First-principles data

We ran DFT (PBEsol) on TiCoCu2 (P4mm) (+1.5% biaxial strain in the (001) plane, other dimensions held) and found that its DOS(E_F) is 0.485 states/eV per atom, its average Fermi velocity is 3.373 10⁵ m/s, its strain energy E_s is 6.210 meV atom⁻¹ and its average in-plane stress (tensile positive) is 5.585 GPa.
When LaAgO2 (P-6m2) (-3% biaxial strain in the (0001) plane) is calculated with DFT (PBEsol), the DOS(E_F) is 0.037 states/eV per atom, the strain energy E_s is 20.19 meV atom⁻¹ and the average in-plane stress (tensile positive) is -6.510 GPa.